CoAsS [Pmn21], (010) surface, 18.1 Å film by r2SCAN → average distance from each atom to its closest neighbor 2.243 Å, z_max − z_min of the slab's atomic positions 17.86 Å, minimum nearest-neighbour distance 2.111 Å
BaPd2Sr2(110) surface [Cmc21], 13.2 Å film by r2SCAN → average distance from each atom to its closest neighbor 2.970 Å, z_max − z_min of the slab's atomic positions 12.72 Å, minimum nearest-neighbour distance 2.744 Å
Ge3HfPd3Sc2(010) surface [Amm2], 5.8 Å film by r2SCAN → average distance from each atom to its closest neighbor 2.619 Å, z_max − z_min of the slab's atomic positions 4.516 Å, minimum nearest-neighbour distance 2.527 Å
Na2BaSiSe4 [I-42m], (100) surface, 7.4 Å film by HSE06 → average distance from each atom to its closest neighbor 2.520 Å, z_max − z_min of the slab's atomic positions 6.696 Å, minimum nearest-neighbour distance 2.250 Å